Computed values

Crystal; System; Functional; Remark; Result
a-SiC:H with 42 at.% H (modeled as Si40C44H60); reaction Si-CH3 + H2S → Si-SH + CH4 of one molecule with one Si-CH3 bond, at a representative 1.86 Å Si–C bond, with the attacked Si coordinated by 4 C, and the leaving C by 3 H and 1 Si at 107°, 113° and 114° to that bond; PBE0-D3(BJ) on r2SCAN+rVV10 geometries; "barely checked against measurements; the glass is a bond-switching model; probably about 0.2 eV too low, to judge by coupled cluster on molecules; the highest of 2 saddles"; "transition-state energy relative to the gas-phase molecule and pristine glass 2.63 eV; barrier to reaction from the molecule's energetically most favourable state beside the bond 2.77 eV"
β-Si3N4(0001) surface with 6.0 NH2 groups and 6.0 NH groups per nm²; etch step (*N)2(*NH)Si(SH) + HCl(g) → (*N)2(*NH)SiCl + H2S(g) (HCl replacing SH), 1.50 nm² surface cell; rev-vdW-DF2//r2SCAN+rVV10; "r2SCAN+rVV10 missed its lab check on barriers; a higher saddle may lie on the way; a lower path may exist; the saddle may be that of another motion"; "ΔE‡ measured from the separated reactants 1.15 eV; ΔE‡_rev (adsorbed products → TS) 1.74 eV"
BPSG (Si28B6P4O75 model, Si:B:P = 14:3:2); reaction Si-O + HBr → Si-Br + H-O of one molecule with one Si-O bond, attack at the Si of one SiO4 unit, 1.63 Å bond taken as typical, leaving O shared by 2 Si with a bridging angle of 141°; r2SCAN on r2SCAN+rVV10 geometries; "barely checked against measurements; the glass is a bond-switching model; probably about 0.2 eV too low, to judge by coupled cluster on molecules"; "transition-state energy relative to the gas-phase molecule and pristine glass 2.09 eV; barrier to reaction from the molecule's energetically most favourable state beside the bond 1.84 eV"
amorphous SiBCN with 8 at.% H (Si28B24N54C8H10 model); reaction B-N + CH3OH → B-OCH3 + H-N of one molecule with one B-N bond, average of 3 typical bonds; r2SCAN on r2SCAN+rVV10 geometries; "barely checked against measurements; the glass is a bond-switching model; this glass's gap and easiest reactions may be those of defects; probably about 0.2 eV too low, to judge by coupled cluster on molecules; many such bonds gave no path; at some sites the attacked bond doesn't fully break; at some sites the H passes by way of another atom"; "transition-state energy relative to the gas-phase molecule and pristine glass 1.82 eV; barrier to reaction from the molecule's energetically most favourable state beside the bond 2.16 eV"
hydrogenated amorphous silicon carbonitride (SiCN:H) with 21% H (modelled as Si46N32C26H28); reaction Si-H + HBr → Si-Br + H2 of one molecule with one Si-H bond, mean over 3 typical bonds; PBE0-D3(BJ) on r2SCAN+rVV10 geometries; "barely checked against measurements; the glass is a bond-switching model; this glass's gap and easiest reactions may be those of defects; probably about 0.2 eV too low, to judge by coupled cluster on molecules; many such bonds gave no path"; "transition-state energy relative to the gas-phase molecule and pristine glass 1.16 eV; barrier to reaction from the molecule's energetically most favourable state beside the bond 0.73 eV"
amorphous SiO2 of low density; reaction Si-O + H2 → Si-H + H-O of one molecule with one Si-O bond, at one 1.64 Å bond picked for a low product, with the attacked Si bonded to 4 O, and the leaving O to 2 Si at an angle of 134° to the bond; r2SCAN+rVV10; "barely checked against measurements; the glass is a bond-switching model; probably about 0.2 eV too low, to judge by coupled cluster on molecules"; "transition-state energy relative to the gas-phase molecule and pristine glass 2.30 eV; barrier to reaction from the molecule's energetically most favourable state beside the bond 2.40 eV"
OSG network (SiCOH) of composition Si22C22O33H66 with as many CH3 groups as silicon atoms; reaction Si-O + H2S → Si-SH + H-O of one molecule with one Si-O bond, attack at Si bearing 3 O and 1 C, leaving O attached to 2 Si with a bond angle of 128°, at one 1.65 Å bond selected for a low-energy product; rev-vdW-DF2 on r2SCAN+rVV10 geometries; "barely checked against measurements; the glass is a bond-switching model; probably about 0.2 eV too low, to judge by coupled cluster on molecules"; "transition-state energy relative to the gas-phase molecule and pristine glass 1.61 eV; barrier to reaction from the molecule's energetically most favourable state beside the bond 1.79 eV"
organosilicate glass (SiCOH) with 25% of its bridges as Si-CH2-Si (Si32C16O48H32 model); reaction Si-C + H2S → Si-SH + H-C of one molecule with one Si-C bond, single site chosen for a low-energy transition state: bond length 1.85 Å, Si under attack with 2 O and 2 C neighbors, departing C with 2 H and 2 Si neighbors and angles to the bond of 106°, 111° and 114°; rev-vdW-DF2 on r2SCAN+rVV10 geometries; "barely checked against measurements; the glass is a bond-switching model; probably about 0.2 eV too low, to judge by coupled cluster on molecules"; "transition-state energy relative to the gas-phase molecule and pristine glass 1.74 eV; barrier to reaction from the molecule's energetically most favourable state beside the bond 2.31 eV"
Si-rich hydrogenated amorphous silicon nitride (a-SiN:H, 13 at.% H, Si52N56H16 supercell); reaction Si-H + NH3 → Si-NH2 + H2 of one molecule with one Si-H bond, at one 1.49 Å bond picked for a low product, with the attacked Si bonded to 1 H, 2 N and 1 Si, and the leaving H to 1 Si; rev-vdW-DF2 on r2SCAN+rVV10 geometries; "barely checked against measurements; the glass is a bond-switching model; probably about 0.2 eV too low, to judge by coupled cluster on molecules"; "transition-state energy relative to the gas-phase molecule and pristine glass 0.76 eV; barrier to reaction from the molecule's energetically most favourable state beside the bond 1.20 eV"
glassy La2Si2O7; reaction La-O + CH3OH → La-OCH3 + H-O of one molecule with one La-O bond, at a representative 2.64 Å La–O bond, with the attacked La coordinated by 8 O, and the leaving O by 1 Si and 3 La at 94°, 98° and 113° to that bond; rev-vdW-DF2 on r2SCAN+rVV10 geometries; "barely checked against measurements; a learned potential made the glass; other bonds change too; probably about 0.2 eV too low, to judge by coupled cluster on molecules; the search is unsure in glasses with a metal"; "transition-state energy relative to the gas-phase molecule and pristine glass 2.05 eV; barrier to reaction from the molecule's energetically most favourable state beside the bond 1.06 eV"
hydroxylated rutile SnO2(110), with 4.7 terminal OH and 4.7 bridging OH per nm²; etch step *Sn + *OH + HCl(g) + H2O(g) → *Sn-Cl + H2O(g) + H2O(g) (HCl turning OH into H2O, with H2O as the proton's relay), 1.29 nm² surface cell; HSE06-D3(BJ)//r2SCAN+rVV10; "not checked against measurements; a barrierless path may exist; sensitive to the slab's thickness"; "ΔE‡ measured from the separated reactants -0.52 eV; ΔE‡_rev (adsorbed products → TS) 0.99 eV; overall activation energy (maximum energy rise from any state to any later state, desorption included) 1.02 eV"
glassy Hf2Si2O5N2; reaction Si-O + NH3 → Si-NH2 + H-O of one molecule with one Si-O bond, at one Si–O bond, 1.61 Å long, picked to give a low transition state, the attacked Si bound to 3 O and 1 N and the leaving O bound to 1 Si and 1 Hf at 166° to the bond; r2SCAN on r2SCAN+rVV10 geometries; "barely checked against measurements; a learned potential made the glass; other bonds change too; probably about 0.2 eV too low, to judge by coupled cluster on molecules; the search is unsure in glasses with a metal; the highest of 2 saddles; the attacked bond doesn't fully break; a higher saddle may lie on the way"; transition-state energy relative to the gas-phase molecule and pristine glass 0.85 eV
Si30C10O55H30 model of organosilicate glass (SiCOH) with a methyl-to-silicon ratio of 1:3; reaction Si-O + CH3OH → Si-OCH3 + H-O of one molecule with one Si-O bond, minimum from a search over such bonds; rev-vdW-DF2 on r2SCAN+rVV10 geometries; "barely checked against measurements; the glass is a bond-switching model; probably about 0.2 eV too low, to judge by coupled cluster on molecules"; transition-state energy relative to the gas-phase molecule and pristine glass 0.28 eV
m-HfO2(-111) surface with mixed hydroxylation, 2.3 bridging and 2.3 terminal OH per nm²; "reaction O-H* + Cu(hfac)(vtms) → O-Cu(vtms)* + Hhfac (first ligand exchange; vtms = vinyltrimethylsilane), 1.31 nm² surface cell"; RPBE//r2SCAN+rVV10; "r2SCAN+rVV10 missed its lab check on barriers; a higher saddle may lie on the way; a lower path may exist"; "apparent barrier referenced to separated reactants 2.61 eV; ΔE‡_rev (adsorbed products) 0.07 eV"
glassy HfSiO4; reaction Hf-O + CH3OH → Hf-OCH3 + H-O of one molecule with one Hf-O bond, one site picked for a low-lying product, d(Hf–O) = 1.87 Å, ∠Hf–O–Hf = 149°, attacked Hf bound to 6 O, leaving O to 2 Hf; PBE0-D3(BJ) on r2SCAN+rVV10 geometries; "barely checked against measurements; a learned potential made the glass; other bonds change too; probably about 0.2 eV too low, to judge by coupled cluster on molecules; the search is unsure in glasses with a metal; the attacked bond doesn't fully break"; "transition-state energy relative to the gas-phase molecule and pristine glass 0.03 eV; barrier to reaction from the molecule's energetically most favourable state beside the bond 0.38 eV"
diamond(100)-(2×1), with one H on each dimer atom; etch step (*C)2(*CH)CH + H(g) → (*C)2CH2 + *CH• (H• breaking the C-C dimer bond), 1.01 nm² cell; ωB97M-V//r2SCAN+rVV10 with a CCSD(T) cluster correction; "this method missed its lab check on barriers; semilocal DFT tends to lower or remove radicals' barriers"; "energy of the TS referenced to the separated reactants 1.70 eV; energy barrier for the back reaction 2.29 eV"
glassy HfAl2O5; reaction Hf-O + NH3 → Hf-NH2 + H-O of one molecule with one Hf-O bond, average of 2 typical bonds; r2SCAN+rVV10; "barely checked against measurements; a learned potential made the glass; probably about 0.2 eV too low, to judge by coupled cluster on molecules; the search is unsure in glasses with a metal; the molecule may have easier ways to react; at some sites the attacked bond doesn't fully break"; transition-state energy relative to the gas-phase molecule and pristine glass 2.41 eV
GaN(0001) with θ(OH) = 0.75 and θ(H2O) = 0.25 per top-layer Ga atom; reaction O-H* + AlMe3 → O-AlMe2* + CH4 (first ligand exchange), 1.05 nm² surface cell; HSE06-D3(BJ)//r2SCAN+rVV10; "r2SCAN+rVV10 missed its lab check on barriers; the polar slab has an unscreened field"; "apparent barrier referenced to separated reactants -0.98 eV; ΔE‡_rev (adsorbed products) 2.05 eV"
hydroxylated α-Al2O3(0001) with 15.3 bridging OH/nm²; "reaction O-AlEt2* + O3 → O-AlEt(CH2CH2-OOOH)* (oxidant's insertion; following O-H* + AlEt3 → O-AlEt2* + C2H6; the grafted Al is bonded to one O and one OH of the surface), 1.37 nm² surface cell"; RPBE//r2SCAN+rVV10; "not checked against measurements; a barrierless path may exist; a lower path may exist; one determinant describes ozone poorly"; "apparent barrier referenced to separated reactants 0.22 eV; activation energy for the back reaction 1.70 eV"
a-SiO2 with OH:Si = 1:6 (Si36O75H6 cell); reaction Si-O + H2S → Si-SH + H-O of one molecule with one Si-O bond, attack at the Si of one SiO4 unit, 1.61 Å bond taken as typical, leaving O shared by 2 Si with a bridging angle of 156°; rev-vdW-DF2 on r2SCAN+rVV10 geometries; "barely checked against measurements; the glass is a bond-switching model; probably about 0.2 eV too low, to judge by coupled cluster on molecules"; "transition-state energy relative to the gas-phase molecule and pristine glass 2.07 eV; barrier to reaction from the molecule's energetically most favourable state beside the bond 2.20 eV"
glassy GeSe2; reaction Ge-Se + HBr → Ge-Br + H-Se of one molecule with one Ge-Se bond, at one 2.51 Å bond picked as typical, with the attacked Ge bonded to 3 Se and 1 Ge, and the leaving Se to 3 Ge at angles of 105° and 111° to the bond; rev-vdW-DF2 on r2SCAN+rVV10 geometries; "barely checked against measurements; a learned potential made the glass; probably about 0.2 eV too low, to judge by coupled cluster on molecules; the highest of 2 saddles; a higher saddle may lie on the way"; "transition-state energy relative to the gas-phase molecule and pristine glass 0.72 eV; barrier to reaction from the molecule's energetically most favourable state beside the bond 1.26 eV"
glassy La2Hf2O7; reaction La-O + NH3 → La-NH2 + H-O of one molecule with one La-O bond, for a single typical 2.57 Å bond, target La 6-fold coordinated by O, leaving O 4-fold by La at 97°, 98° and 146° to the bond; rev-vdW-DF2 on r2SCAN+rVV10 geometries; "barely checked against measurements; a learned potential made the glass; other bonds change too; probably about 0.2 eV too low, to judge by coupled cluster on molecules; the search is unsure in glasses with a metal; the attacked bond doesn't fully break; a higher saddle may lie on the way"; transition-state energy relative to the gas-phase molecule and pristine glass 1.93 eV
fluorinated wz-ZnO(10-10), 11.9 F nm⁻²; ligand transfer F* + Zn(C2H5)2 → C2H5* + ZnF(C2H5), which hands C2H5 to a top Zn atom (originally bonded to 4 F and 1 O), 1.34 nm² surface cell; RPBE//r2SCAN+rVV10; "r2SCAN+rVV10 missed its lab check on barriers; other bonds change too; the saddle may be that of another motion; the surface is metastable, as it has a lower form"; "energy of the TS referenced to the separated reactants 0.85 eV; barrier for the reverse step, starting from the adsorbed products 0.07 eV"
amorphous SiOCN with 11% H (modelled as Si40O40N18C10H14); reaction Si-O + CH3OH → Si-OCH3 + H-O of one molecule with one Si-O bond, at one 1.6 Å bond picked as typical, with the attacked Si bonded to 3 O and 1 C, and the leaving O to 2 Si at an angle of 120° to the bond; rev-vdW-DF2 on r2SCAN+rVV10 geometries; "barely checked against measurements; the glass is a bond-switching model; probably about 0.2 eV too low, to judge by coupled cluster on molecules; the attacked bond doesn't fully break; a higher saddle may lie on the way"; "transition-state energy relative to the gas-phase molecule and pristine glass 2.10 eV; barrier to reaction from the molecule's energetically most favourable state beside the bond 2.90 eV"
glassy As2Se3; reaction Se-Se + H2 → Se-H + H-Se of one molecule with one Se-Se bond, representative 2.36 Å Se–Se bond, attacked Se with 1 Se + 1 As neighbours, leaving Se with 1 Se + 1 As at 108° to the bond; rev-vdW-DF2 on r2SCAN+rVV10 geometries; "barely checked against measurements; a learned potential made the glass; other bonds change too; probably about 0.2 eV too low, to judge by coupled cluster on molecules"; "transition-state energy relative to the gas-phase molecule and pristine glass 1.33 eV; barrier to reaction from the molecule's energetically most favourable state beside the bond 0.75 eV"
amorphous Nb2O5; reaction Nb-O + H2S → Nb-SH + H-O of one molecule with one Nb-O bond, at one 3.39 Å bond picked for a low transition state, with the attacked Nb bonded to 5 O, and the leaving O to 2 Nb at angles of 113° and 134° to the bond; PBE0-D3(BJ) on r2SCAN+rVV10 geometries; "barely checked against measurements; a learned potential made the glass; other bonds change too; probably about 0.2 eV too low, to judge by coupled cluster on molecules; the search is unsure in glasses with a metal; the attacked bond doesn't fully break; a higher saddle may lie on the way; counted from a lower form of the glass"; transition-state energy relative to the gas-phase molecule and pristine glass -0.08 eV
glassy Ta2O5; reaction Ta-O + CH3OH → Ta-OCH3 + H-O of one molecule with one Ta-O bond, at one Ta–O–Ta bridge of 171° chosen for a low-energy transition state and product, scissile bond 1.97 Å, 6 O around the attacked Ta, 2 Ta around the leaving O; r2SCAN on r2SCAN+rVV10 geometries; "barely checked against measurements; a learned potential made the glass; other bonds change too; probably about 0.2 eV too low, to judge by coupled cluster on molecules; the search is unsure in glasses with a metal; the attacked bond doesn't fully break"; "transition-state energy relative to the gas-phase molecule and pristine glass 0.60 eV; barrier to reaction from the molecule's energetically most favourable state beside the bond 0.44 eV"
otherwise clean GaP(110); "reaction H2(g) + CH3* → H* + CH4(g) (exchange with a surface group; the molecule's H atom bonds to the surface group's C atom, and the rest of the molecule stays on the surface) at a surface Ga atom, a neighbouring P bears H, 1.25 nm² cell"; r2SCAN+rVV10; not checked against measurements; "E(TS) − E(separated reactants) 1.18 eV; ΔE‡_rev (adsorbed products → TS) 1.42 eV"
fluorinated (111) surface of cubic bixbyite In2O3, 3.4 F atoms/nm²; ligand transfer F* + HBr → Br* + HF, which hands Br to a top In atom (originally bonded to 3 O and 3 F), 1.78 nm² surface cell; r2SCAN+rVV10; "this method missed its lab check on barriers; a barrierless path may exist"; "energy of the TS referenced to the separated reactants 0.13 eV; barrier for the reverse step, starting from the adsorbed products 1.35 eV"
glassy Al2SiO5; reaction Si-O + H2 → Si-H + H-O of one molecule with one Si-O bond, at a representative 1.62 Å Si–O bond, with the attacked Si coordinated by 5 O, and the leaving O by 1 Si and 2 Al at 93° and 132° to that bond; r2SCAN on r2SCAN+rVV10 geometries; "barely checked against measurements; a learned potential made the glass; other bonds change too; probably about 0.2 eV too low, to judge by coupled cluster on molecules; the search is unsure in glasses with a metal; the attacked bond doesn't fully break"; "transition-state energy relative to the gas-phase molecule and pristine glass 2.77 eV; barrier to reaction from the molecule's energetically most favourable state beside the bond 2.46 eV"
a-SiO_x with x = 1.5 (simulation cell: Si44O66); reaction Si-Si + HCl → Si-Cl + H-Si of one molecule with one Si-Si bond, single site chosen for a low-energy TS: bond length 2.3 Å, Si under attack bound to 2 O and 2 Si, departing Si bound to 3 O and 1 Si with angles of 107°, 108° and 116° to that bond; r2SCAN+rVV10; "barely checked against measurements; the glass is a bond-switching model; other bonds change too; probably about 0.2 eV too low, to judge by coupled cluster on molecules"; "transition-state energy relative to the gas-phase molecule and pristine glass 0.70 eV; barrier to reaction from the molecule's energetically most favourable state beside the bond 1.13 eV"
7 at.% F-doped silica glass (SiOF) modeled as Si36F8O68; reaction Si-O + H2S → Si-SH + H-O of one molecule with one Si-O bond, average of 3 typical bonds; r2SCAN on r2SCAN+rVV10 geometries; "barely checked against measurements; the glass is a bond-switching model; probably about 0.2 eV too low, to judge by coupled cluster on molecules; at some sites the attacked bond doesn't fully break"; "transition-state energy relative to the gas-phase molecule and pristine glass 2.44 eV; barrier to reaction from the molecule's energetically most favourable state beside the bond 2.34 eV"